Calculated properties

RbI3 in Pnma by r2SCAN+rVV10 => shear modulus 5.5 GPa, Young's modulus 14.2 GPa, Poisson ratio 0.30, density 4.52 g/cm³, hydrostatic bulk modulus 11.7 GPa, universal anisotropy index 0.63
Rb4PuO5 in I4 by DFT (r2SCAN) => nearest neighbours (Pu–O) 2.00 Å, nearest neighbours (Rb–O) 2.74 Å
AgAu7Ga2Sn2 in I4/mmm by DFT (r2SCAN) => permittivity at 633 nm (ε1) -21, permittivity at 633 nm (ε2) 17
C4H8Br2CdO4Pb2 in P-1 by r2SCAN+rVV10 => electron mass (at 13° from b) 0.96 m_e, electron mass (at 16° from [101]) 2.1 m_e, electron mass (at 12° from [10−1]) 4.6 m_e
Cu6TiGeSe8 in F-43m by DFT (r2SCAN) => field gradient Vzz (Cu) -1.00 ×10²¹ V/m², field gradient's asymmetry (Cu) 0.07, quadrupole coupling size (Cu) 5.35 MHz, highest NQR line (Cu) 2.68 MHz, field gradient Vzz (Ti) 0.00 ×10²¹ V/m², field gradient Vzz (Ge) 0.00 ×10²¹ V/m²
LiTbS2 in R-3m by DFT (r2SCAN) => volume 21 Å³/atom
Ga2Ge2O7 in P21/c by DFT (r2SCAN) => hole mass (at 37° from c) 1.3 m_e, hole mass (along b) 13 m_e, hole mass (at 37° from the normal to the bc plane) 15 m_e
Hf3InCN in P-3m1 by DFT (r2SCAN) => reflectance (450 nm) 48 %, reflectance (550 nm) 53 %, reflectance (633 nm) 53 %, reflectance (650 nm) 53 %
AcMn3Cr4O12 in Im-3 by hybrid DFT (HSE06) => calculated least direct gap 3.35 eV, calculated band gap with spin-orbit coupling 3.33 eV
EuC2 in C2/c by DFT (r2SCAN) => bulk modulus 52 GPa
Sr2Pd4Sn3Bi in P-4m2 by DFT (r2SCAN) => field gradient Vzz (Sr) -0.91 ×10²¹ V/m², field gradient's asymmetry (Sr) 0.56, quadrupole coupling size (Sr) 6.70 MHz, highest NQR line (Sr) 1.09 MHz, field gradient Vzz (Bi) -44.0 ×10²¹ V/m², field gradient's asymmetry (Bi) 0.00
TiNi4P2 in P42/mnm by DFT (r2SCAN) => mean spins with what they induce (Ti) 0.71 μB